## Ba2O [P4/nmm], (001) surface
RPBE results
RPBE ΔE_ads(*Cl): -2.46 eV

## (112)-oriented tetragonal TiFeCo4Si2 surface [P4/mmm], slab: large
RPBE results
RPBE ΔE_ads(*Cl): -1.666 eV

## (10-10)-oriented ζ-Cu10Sn3 surface [P6_3/m], slab: large
RPBE results
RPBE ΔE_ads(*Cl): -0.91 eV

## (110)-oriented tetragonal Mg4PdGa surface [I422]
RPBE results
RPBE ΔE_ads(*Cl): -1.826 eV

## Hf2CoAl3 [R-3m], (02-21) surface, slab: large
RPBE results
RPBE ΔE_ads(*Cl): -2.034 eV

## (001)-oriented tetragonal CaMgGa3 surface [I-4m2]
RPBE results
RPBE ΔE_ads(*Cl): -2.19 eV

## (110)-oriented tetragonal Ti2PdCu2 surface [P4/nmm]
RPBE results
RPBE ΔE_ads(*Cl): -1.989 eV
ΔE_OH* (RPBE): -1.66 eV
E_ads(Cl) − E_ads(OH) (RPBE): -0.33 eV

## (10-12)-oriented trigonal Y3Mg2Cd surface [P-3m1]
RPBE results
RPBE ΔE_ads(*Cl): -2.64 eV

## (0001)-oriented hexagonal Zr6Ti4Al3Sb3 surface [P-62m]
RPBE results
RPBE ΔE_ads(*Cl): -2.588 eV

## (10-10)-oriented hexagonal InSbO2 surface [P6_3/mmc]
RPBE results
RPBE ΔE_ads(*Cl): -0.78 eV

## B20 CoSi [P213]
RPBE results
RPBE ΔE_ads(*Cl): -0.742 eV

## La6TaO12 [R-3], (21-31) surface
RPBE results
RPBE ΔE_ads(*Cl): -0.31 eV